{"compound": "silicon carbide", "space_group": "P3m1", "system": "ε_biax = +3% in the (11-20) plane, all other strains zero", "method": "PET-OMAD-S (machine-learned potential)", "E_strain [meV/atom]": 30.59, "mean biaxial stress (tension positive) [GPa]": 14.86}
{"compound": "TaK3SeTe3", "space_group": "R3m", "system": "+0.8% uniaxial strain parallel to [1-100]", "method": "DFT (PBEsol)", "E_strain [meV/atom]": -0.065, "uniaxial normal stress (compression negative) [GPa]": -0.086}
{"compound": "Ga2Ru", "space_group": "Fddd", "system": "+2.25% equibiaxial strain in (001)", "method": "DFT (r2SCAN)", "E_strain [meV/atom]": 11.97, "mean biaxial stress (tension positive) [GPa]": 5.997}
{"compound": "TaZrScO6", "space_group": "P42nm", "system": "ε_biax = +2.4% in the (001) plane, all other strains zero", "method": "DFT (r2SCAN)", "remark": "doubtful: two programs disagree under PBEsol", "E_strain [meV/atom]": 18.64}
{"compound": "Ga2Te5", "space_group": "I4/m", "system": "+3.6% shear strain between [001] and [110]", "method": "PET-MAD-S 1.6 (machine-learned potential)", "E_strain [meV/atom]": 2.041, "shear stress τ [GPa]": 0.554}
{"compound": "AuPdSrSi2", "space_group": "I-4m2", "system": "-1.2% uniaxial strain parallel to [110]", "method": "hybrid DFT (HSE06)", "remark": "doubtful: the k-mesh, or the interpolation on it, may be too coarse", "E_strain [meV/atom]": 0.736, "uniaxial normal stress (compression negative) [GPa]": -0.944}
{"compound": "zinc cyanamide", "space_group": "I-42d", "system": "-1% uniaxial strain parallel to [110]", "method": "PET-OMAD-S+D3(BJ) (machine-learned potential)", "E_strain [meV/atom]": 0.201, "uniaxial normal stress (compression negative) [GPa]": -0.499}
{"compound": "PtTaSe3Te", "space_group": "Cm", "system": "-3.6% equibiaxial strain in (100)", "method": "vdW-DF-cx", "E_strain [meV/atom]": 25.44, "mean biaxial stress (tension positive) [GPa]": -4.913}
{"compound": "rutile tin dioxide", "space_group": "P42/mnm", "system": "+1.5% equibiaxial strain in (100)", "method": "PBEsol+D3(BJ)-ATM+SOC", "E_strain [meV/atom]": 4.314, "mean biaxial stress (tension positive) [GPa]": 3.822}
{"compound": "hexagonal molybdenum ditelluride", "system": "+2.25% uniaxial strain parallel to [1-100]", "method": "r2SCAN+rVV10", "E_strain [meV/atom]": 4.407, "uniaxial normal stress (compression negative) [GPa]": 2.494}
{"compound": "GaZn2NaO4", "space_group": "I-42m", "system": "-1% equibiaxial strain in (110)", "method": "PBEsol+U", "E_strain [meV/atom]": 1.362, "mean biaxial stress (tension positive) [GPa]": -1.643}
{"compound": "FrYSe2", "space_group": "R-3m", "system": "-0.8% uniaxial strain along [11-20]", "method": "DFT (PBEsol)", "E_strain [meV/atom]": 0.343, "uniaxial normal stress (compression negative) [GPa]": -0.437}
{"compound": "Pb2SrCs2Se4", "space_group": "C2/m", "system": "-1.5% equibiaxial strain in (001)", "method": "r2SCAN+rVV10", "E_strain [meV/atom]": 2.288, "mean biaxial stress (tension positive) [GPa]": -0.698}
{"compound": "LiSi2P3", "space_group": "Imm2", "system": "shear strain of +1.5% between the [001] and [100] directions", "method": "DFT (PBEsol)", "E_strain [meV/atom]": 0.391, "shear stress τ [GPa]": 0.500}
{"compound": "monoclinic magnesium tungstate", "system": "-2% equibiaxial strain in (001)", "method": "DFT (r2SCAN)", "E_strain [meV/atom]": 7.796, "mean biaxial stress (tension positive) [GPa]": -5.921}
{"compound": "GaInS2Se", "space_group": "Cm", "system": "ε_biax = +2.25% in the (001) plane, all other strains zero", "method": "DFT (PBEsol)", "E_strain [meV/atom]": 5.523, "mean biaxial stress (tension positive) [GPa]": 1.536}
{"compound": "ordered Ga0.75Al0.25N", "space_group": "P-43m", "system": "+1.6% equibiaxial strain in (001)", "method": "GFN1-xTB (tight binding)", "E_strain [meV/atom]": 2.956, "mean biaxial stress (tension positive) [GPa]": 2.270}
{"compound": "titanium nitride", "system": "+2% equibiaxial strain in (111)", "method": "MEAM (force field)", "E_strain [meV/atom]": 13.91, "mean biaxial stress (tension positive) [GPa]": 11.24}
{"compound": "TaRbF3", "space_group": "Pm-3m", "system": "-0.75% equibiaxial strain in (001)", "method": "PET-OMAD-S (machine-learned potential)", "E_strain [meV/atom]": 0.843, "mean biaxial stress (tension positive) [GPa]": -1.145}
{"compound": "SnPbSSe", "space_group": "R-3m", "system": "-3% equibiaxial strain in (0001)", "method": "hybrid DFT (HSE06)", "E_strain [meV/atom]": 13.44, "mean biaxial stress (tension positive) [GPa]": -2.280}
{"compound": "Ge3Si5", "space_group": "P-4m2", "system": "+2.4% biaxial strain in the (110) plane", "method": "GFN1-xTB (tight binding)", "E_strain [meV/atom]": 9.346, "mean biaxial stress (tension positive) [GPa]": 2.634}
{"compound": "CdSiPBi", "space_group": "I212121", "system": "+2.4% uniaxial strain along [010]", "method": "DFT-LDA", "E_strain [meV/atom]": 2.378, "uniaxial normal stress (compression negative) [GPa]": 1.254}
{"compound": "Mg3N2", "space_group": "R-3c", "system": "-1% uniaxial strain along [0001]", "method": "PET-MAD-S 1.6+D3(BJ) (machine-learned potential)", "E_strain [meV/atom]": 0.666, "uniaxial normal stress (compression negative) [GPa]": -1.793}
{"compound": "strontium carbonate", "space_group": "R3m", "system": "+1.5% uniaxial strain parallel to [0001]", "method": "SevenNet-0 (machine-learned potential)", "E_strain [meV/atom]": 0.378, "uniaxial normal stress (compression negative) [GPa]": 0.601}